[r²SCAN] ordered In0.875Ga0.125As (Pmm2, orthorhombic), N on the As site (site 5 of 6), 1 out of 16: substitution energy = 1.9 eV
[r²SCAN] zinc-blende beryllium telluride: theoretical band gap = 2.4 eV; vs measured: band gap = 2.8 eV (zinc blende, 300 K, indirect, optical reflection)
[r2SCAN+rVV10] pyrite-type copper disulfide(0 0 1) surface, 11.4 Å thick film (remark: doubtful: it includes the strain energy of another functional's geometry): surface energy = 0.4 J/m2
[r²SCAN] simple cubic germanium(0 0 1) surface, 8.1 Å thick film: density of states within about 0.2 eV of the Fermi level = 0.571 states/eV per atom